Calculated properties

Sr4Sb2N [I4/mmm] by r2SCAN+rVV10 → L* value 52, CIELAB red-green coordinate a* -1, color parameter b* -13, CIELAB chroma C* 13
CaIrInSn [Cmc2_1] by DFT (r2SCAN) → L* value 73, CIELAB red-green coordinate a* 2, color parameter b* 1, CIELAB chroma C* 3